* Cs<sub>3</sub>Sb<sub>7</sub> in Cm, No. 8: HSE06 with spin-orbit coupling valley splitting at the valence band maximum (HSE06) 0.000 meV, HSE06 lowest direct band gap minus fundamental band gap, both including spin–orbit coupling 0.18 eV
* K<sub>2</sub>NiBr<sub>6</sub> in Fm-3m, No. 225: HSE06 with spin-orbit coupling valley splitting at the valence band maximum (HSE06) 0.000 meV, HSE06 lowest direct band gap minus fundamental band gap, both including spin–orbit coupling 0.12 eV